Within r2SCAN+D3(BJ)-ATM, tellurium at the sulfur position in CuKS (Pnma) (substitution level 1/8) (remark: doubtful: it relaxed to a cell whose proportions differ from the given one's by over 8%) is found to have a ΔE_sub of 1.02 eV.

Sn substituting for Ga in HfFeCoGa (F-43m) (1 in 8) was studied in r2SCAN+rVV10+SOC (remark: doubtful: it includes the strain energy of another functional's geometry), where its ΔE_sub equals 0.82 eV.

Br substituting for Cl (site 2 of 2) in Fr2AsCl5 (I4mm) (1 in 20) was studied in DFT (r2SCAN) (remark: doubtful: the cell isn't fully relaxed), where its ΔE_sub equals 0.29 eV.

Antimony at the sulfur position (site 1 of 3) in Zn₄Cd₂S₃Se₃ (P3m1) (substitution level 1/12) was studied in DFT (PBEsol), where its ΔE_sub equals 2.40 eV.

Within DFT (PBEsol), sulfur at the oxygen position (site 3 of 4) in tetragonal Mo₃Gd₂O₁₂ (substitution level 1/24) is found to have a ΔE_sub of 2.82 eV.

Within DFT (PBEsol), Ga substituting for Si in Ag3SiTe4 (I-42m) (1 in 5) is found to have a ΔE_sub of -0.39 eV.

Molybdenum at the niobium position in Nb₂HfC₃ (P3̄m1) (substitution level 1/8) was studied in hybrid DFT (HSE06), where its ΔE_sub equals 1.65 eV.

Within r2SCAN+rVV10, fluorine at the oxygen position (2-fold site) in V₅Ba₅O₁₄ (P3̄m1) (substitution level 1/14) is found to have a ΔE_sub of -0.01 eV.

Within r2SCAN+D3(BJ), tungsten at the gallium position in tetragonal GaAgS₂ (substitution level 1/10) is found to have a ΔE_sub of 2.99 eV.

Within hybrid DFT (HSE06), barium at the potassium position in Sc₂K₂As₂O (I4/mmm) (substitution level 1/10) (remark: doubtful: it includes the strain energy of another functional's geometry) is found to have a ΔE_sub of -1.01 eV.

Iron at the cobalt position (site 1 of 3) in Co₃U (C2/m) (substitution level 1/27) was studied in hybrid DFT (HSE06) (remark: doubtful: it includes the strain energy of another functional's geometry), where its ΔE_sub equals 1.06 eV.

Within hybrid DFT (HSE06), Mn substituting for Fe in Ni3Fe (P63/mmc) (1 in 6) (remark: doubtful: it includes the strain energy of another functional's geometry) is found to have a ΔE_sub of -0.35 eV.